Simulation summary

According to PBEsol+D3(BJ), Bi₂Sb₂STe₅ (P2/m) ((001) in-plane biaxial strain of +0.5%) (remark: doubtful: the gap is so narrow that the bands may be crossed or inverted) has a computed band gap of 0.03 eV.
According to DFT-r2SCAN, ZrGeO₄ (I-4m2) has a computed band gap of 3.68 eV.